DFT results

La₂RhAgZn₄ [Amm2] | DFT (r2SCAN) | DOS at EF 0.50 per eV per atom
BaNi2Ir [R3m] | DFT (r2SCAN) | DOS at EF 0.82 per eV per atom
SrScPd2Al [I-4m2] | DFT (r2SCAN) | DOS at EF 0.64 per eV per atom
CaCuAu [C2/m] | DFT (r2SCAN) | DOS at EF 0.33 per eV per atom
MnNiAs [Pnma] | DFT (r2SCAN) | DOS at EF 0.24 per eV per atom
Pt₅AgP₂ [Immm] | DFT (r2SCAN) | DOS at EF 0.46 per eV per atom
Pd₄Cu₃Ga₂ [P3̄m1] | DFT (r2SCAN) | DOS at EF 0.19 per eV per atom
La₂Ru₂In [Immm] | DFT (r2SCAN) | DOS at EF 0.87 per eV per atom
VRh₂Pt [Amm2] | DFT (r2SCAN) | DOS at EF 0.76 per eV per atom
NbSiAs [P4/nmm] | DFT (r2SCAN) | DOS at EF 0.18 per eV per atom
SrHfRh [P4/nmm] | DFT (r2SCAN) | DOS at EF 0.87 per eV per atom
NiCu [Pmma] | DFT (r2SCAN) | DOS at EF 0.83 per eV per atom
scandium monotelluride (ScTe) [Fm3̄m] | r2SCAN+rVV10 | DOS at EF 0.73 per eV per atom
Ba₃RhBi [Pm3̄m] | r2SCAN+rVV10 | DOS at EF 0.20 per eV per atom
Ag6ZnGa8 [R-3] | DFT (r2SCAN) | DOS at EF 0.26 per eV per atom
ordered SrPd₂Sn₀.₅Ge₁.₅ [P4̄m2] | DFT (r2SCAN) | DOS at EF 0.45 per eV per atom
La₂Ir₄BiSb₃ [P4̄m2] | DFT (r2SCAN) | DOS at EF 0.55 per eV per atom
Ti2Pd8Zn [C2/m] | DFT (r2SCAN) | DOS at EF 0.59 per eV per atom
Mg₈AgZn₂ [C2/m] | DFT (r2SCAN) | DOS at EF 0.30 per eV per atom
La2CuZnSi2 [P-6m2] | DFT (r2SCAN) | DOS at EF 0.73 per eV per atom
BaNiCuSb₂ [I4̄m2] | DFT (r2SCAN) | DOS at EF 0.37 per eV per atom
TaCuSn₂ [P4/nmm] | DFT (r2SCAN) | DOS at EF 0.29 per eV per atom
Rb₃ThPu₂S₆ [C2/m] | r2SCAN+rVV10 | DOS at EF 0.64 per eV per atom
BaMg₃Pt₂ [C2/m] | DFT (r2SCAN) | DOS at EF 0.39 per eV per atom
EuAmV2O8 [I-4m2] | DFT (r2SCAN) | DOS at EF 0.78 per eV per atom
Ni₅GeSb [P4/mmm] | DFT (r2SCAN) | DOS at EF 0.48 per eV per atom
Ta₆Nb₅Pt [Immm] | DFT (r2SCAN) | DOS at EF 0.88 per eV per atom
MgTa₄Ru₅ [P4/mmm] | DFT (r2SCAN) | DOS at EF 0.60 per eV per atom
Ti₂PdPt₉ [P4/mmm] | DFT (r2SCAN) | DOS at EF 0.76 per eV per atom
Ba₃Pd₇Ga₂ [R3̄m] | DFT (r2SCAN) | DOS at EF 0.32 per eV per atom
Li₆LaPd₂ [P4/mmm] | DFT (r2SCAN) | DOS at EF 0.40 per eV per atom
C15 YNi₂ | DFT (r2SCAN) | DOS at EF 0.39 per eV per atom